DFT results

BaTlSb (P6_3mc); DFT (PBEsol); lattice constant a 4.835 Å; lattice constant c 11.01 Å; density 6.904 g/cm³; mean distance to the nearest neighbour 3.193 Å; shortest distance between two atoms 3.098 Å
CoCrO4 (Cmcm); DFT (PBEsol); net magnetic moment 0.11 μB per atom